| compound | space group | method | result |
|---|---|---|---|
| Zn4OF6 | P63mc, #186 | r²SCAN + SOC | spin-orbit-induced spin splitting in the valence band 0.00 meV; spin splitting of the conduction band 0.00 meV |
| Fe12N5 | P-31m, #162 | r²SCAN | partial DOS of Fe 3d states at EF per eV and Fe atom 0.73; partial DOS of N 2p states at EF per eV and N atom 0.14 |